Simulation summary

Si(001) surface with a 2×1 surface unit cell and H termination, reaction SnCl4(g) + H* → SnCl3* + HCl(g) (exchange with a surface group; the two bonds swap partners) at a surface Si atom, 2.36 nm² cell by transition-state theory on HSE06-D3(BJ)//r2SCAN+rVV10 (remark: not checked against measurements; a higher saddle may lie on the way; other bonds change too) → log10 of the rate of crossing the barrier in s⁻¹ (from the gas at 1 Torr, per free site, 400 °C) -2.0, log10 of the rate of crossing the barrier in s⁻¹ (from the gas at 1 Torr, per free site, 600 °C) -1.0, log10 of the rate of crossing the barrier in s⁻¹ (from the gas at 1 Torr, per free site, 800 °C) -0.3, log10 of the rate of crossing the barrier in s⁻¹ (from the gas at 1 Torr, per free site, 1000 °C) 0.2, log10 of the rate constant of crossing the barrier in s⁻¹ (from the adsorbed state, 400 °C) 5.4, log10 of the rate constant of crossing the barrier in s⁻¹ (from the adsorbed state, 600 °C) 7.1
aqueous cleavage of the Si-O bond of Si(OH)2-O in the ring Si(OH)2O(Si(OH)2O) (a cluster model of strained SiO2) by H3PO4, 3 further explicit waters, etchant at 1 mol/L, an alternative to the lowest path found, associative path by ωB97M-V/SMD//B3LYP-D4 (remark: this method missed its lab check; a structure keeps a stray imaginary mode) → Gibbs energy barrier at 25 °C (largest rise from the reactants or any minimum reached first) 20.6 kJ/mol
methyl-terminated amorphous SiO<sub>2</sub> with residual OH (2.8 Si-CH<sub>3</sub> and 1.4 OH per nm²), a model of SiOCH, tricarbonyl(trimethylenemethane)ruthenium adsorbed on a full inhibitor layer of (dimethylamino)dimethyl(3,3,3-trifluoropropyl)silane (bound by SiMe2(C2H4CF3)(NMe2) + H* → SiC5H10F3* + C2H7N; 0.7 per nm²), 1.45 nm² cell by r2SCAN+rVV10 (remark: not checked against measurements; one patch of a glass that a learned potential made; the slab may have a lower form) → molecular adsorption energy (negative if bound) -0.60 eV
amorphous In-Ga-Zn oxide (In:Ga:Zn = 1:3:2), O atom (neighbours Ga at 1.82 Å (which has 4 O), Ga at 1.86 Å (5 O), In at 2.25 Å (6 O)), defect-free, quenched sample 1, 1 eV broadening, energy scale calibrated to ZnO's measured peak by r2SCAN with a full core hole (remark: such values missed their lab check; a learned potential made the glass) → peak energy of the O K-edge absorption (5th of 5 peaks) 545.1 eV
single gas-phase pair of neutral Sr and Hf atoms, lowest electronic state found, relative to the separate atoms by scalar-relativistic Hartree-Fock (remark: not checked against measurements; lacks spin-orbit coupling, which matters here) → interaction energy (1.8 Å apart) 12.08 eV, interaction energy (2 Å apart) 6.518 eV, interaction energy (2.2 Å apart) 3.749 eV, interaction energy (2.4 Å apart) 2.139 eV, interaction energy (2.6 Å apart) 1.115 eV, interaction energy (2.8 Å apart) 0.490 eV
the gas-phase reaction InCpMe2 → InMe2 + Cp by a collision-limit estimate on PBE0-D3(BJ) (remark: not checked against measurements) → log10 of an upper bound on the high-pressure rate constant in s⁻¹ (200 °C) -7.7, log10 of an upper bound on the high-pressure rate constant in s⁻¹ (300 °C) -2.9, log10 of an upper bound on the high-pressure rate constant in s⁻¹ (400 °C) 0.4
W (110), bare, full inhibitor layer of acetylacetone (enol) (bound by Hacac → C5H7O2* + ½ H2), 1.48 nm² cell, 2.7 molecules per nm² by r2SCAN+rVV10 (remark: this method missed its lab check on layers' densities and losses; this form may be reached only by further steps) → mean reaction energy per molecule -3.26 eV, reaction energy of putting back the most weakly held molecule -2.91 eV
undercoordinated O with one Al neighbor near the interface of amorphous Al<sub>2</sub>O<sub>3</sub> on monolayer WSe<sub>2</sub>, 1.2 Å into the amorphous Al2O3 from interface 2, Fermi level at the VBM of monolayer WSe2, against H2 molecules by r2SCAN+rVV10 (remark: one site in one model; not converged with the cell's size; not checked against measurements) → formation energy from the H-passivated site (charge +1) 4.01 eV
Lu-doped rocksalt Al<sub>0.75</sub>Sc<sub>0.25</sub>N with 2.08% of the cation sites substituted, stress-free, one quasi-random Al35Sc12LuN48 cell by HSE06 on r2SCAN+rVV10 geometries (remark: not checked against measurements) → highest filled level relative to the wurtzite phase's (aligned at the anions) 1.21 eV, lowest empty level relative to the wurtzite phase's (aligned at the anions) -0.88 eV
gas-phase ion-pair formation e⁻ + SiCl2(py) → SiCl(py)⁺ + Cl⁻ + e⁻, py: pyridine by B2GP-PLYP-D3(BJ)//ωB97X-D3(BJ) (remark: not checked against measurements) → thermochemical threshold energy at 0 K 6.39 eV
SiO<sub>2</sub> (nitrided) on SiC (4H polytype, polar planes), interstitial O (charge -2; 0.6 Å into the amorphous SiO2 from the interface at the C face (000-1) of 4H-SiC; nearest its centre are O at 0.0 Å, C at 1.4 Å and Si at 1.7 Å) in a stack by PBEsol on HSE06 geometries (remark: atoms' shifts narrowly missed their lab check; one small model of the interface; a lower structure may be missing) → initial-state C 1s binding-energy shift caused by the defect (one atom 1.4 Å from the defect's centre) -1.63 eV, initial-state Si 2p binding-energy shift caused by the defect (one atom 1.7 Å from the defect's centre) -1.53 eV, initial-state O 1s binding-energy shift caused by the defect (one atom 2.3 Å from the defect's centre) -2.42 eV, initial-state Si 2p binding-energy shift caused by the defect (one atom 2.4 Å from the defect's centre) -0.99 eV, initial-state O 1s binding-energy shift caused by the defect (one atom 2.4 Å from the defect's centre) -2.87 eV, initial-state Si 2p binding-energy shift caused by the defect (one atom 2.7 Å from the defect's centre, the lower in value of 2 sorts there) -1.00 eV
amorphous InGaZnO<sub>4</sub> (quenching rate = 270 K/ps) with one O atom replaced by N, at an O site originally bonded to Ga at 1.90 Å, Zn at 1.98 Å, Zn at 2.05 Å, In at 2.19 Å, Fermi level at the conduction band minimum, against ½N2 and ½O2 by r2SCAN (remark: a learned potential made the glass; not checked against measurements, and a related check on crystals missed; a single hole may be bound too weakly; one site in one model) → formation energy (charge 0) 4.65 eV